vapor-phase ligand metathesis of InCl3 with Si2H6 giving InHCl2 and SiH3SiH2Cl
functional: transition-state theory with Eckart tunneling on PBE0-D3(BJ)//ωB97X-D3(BJ)
remark: not checked against measurements
log10(k∞/cm³ molecule⁻¹ s⁻¹) at 100 °C: -22.5
log10(k∞/cm³ molecule⁻¹ s⁻¹) at 200 °C: -20.7
log10(k∞/cm³ molecule⁻¹ s⁻¹) at 300 °C: -19.5
log10(k∞/cm³ molecule⁻¹ s⁻¹) at 400 °C: -18.7

the gas-phase reaction Al(CH3CH(CH3)O)(CH3)2 + SiH3NHSiH3 → Al(CH3CH(CH3)O)(N(SiH3)2)(CH3) + CH4, second reactant: a molecular model of an imide bridge; surface modeled: silicon nitride
functional: transition-state theory with Eckart tunneling on PBE0-D3(BJ)//ωB97X-D3(BJ)
remark: not checked against measurements
log10(k∞/cm³ molecule⁻¹ s⁻¹) at 100 °C: -17.7
log10(k∞/cm³ molecule⁻¹ s⁻¹) at 200 °C: -17.5
log10(k∞/cm³ molecule⁻¹ s⁻¹) at 300 °C: -17.3
log10(k∞/cm³ molecule⁻¹ s⁻¹) at 400 °C: -17.1

gas-phase ligand exchange Ir(C2H4)2Cp + AlCl3 → Ir(C2H4)2Cl + AlCpCl2
functional: transition-state theory with Eckart tunneling on PW6B95-D3(BJ)//ωB97X-D3(BJ)
remark: not checked against measurements; in ωB97M-V at 300 °C it's limited by the products' separation, so only an upper bound; a lower saddle may exist; the pair may be trapped as a complex
log10(k∞/cm³ molecule⁻¹ s⁻¹) at 100 °C: -29.7
log10(k∞/cm³ molecule⁻¹ s⁻¹) at 200 °C: -25.1
log10(k∞/cm³ molecule⁻¹ s⁻¹) at 300 °C: -22.1
log10(k∞/cm³ molecule⁻¹ s⁻¹) at 400 °C: -19.9

the gas-phase protolysis Ru(C2H5)Cp(CO)2 + HCl → RuCpCl(CO)2 + C2H6
functional: transition-state theory with Eckart tunneling on r²SCAN-D4//ωB97X-D3(BJ)
remark: the same calculation in ωB97M-V missed its lab check on rates; one step's saddle wasn't found in DFT
log10(k∞/cm³ molecule⁻¹ s⁻¹) at 100 °C: -23.8
log10(k∞/cm³ molecule⁻¹ s⁻¹) at 200 °C: -21.7
log10(k∞/cm³ molecule⁻¹ s⁻¹) at 300 °C: -20.2
log10(k∞/cm³ molecule⁻¹ s⁻¹) at 400 °C: -19.2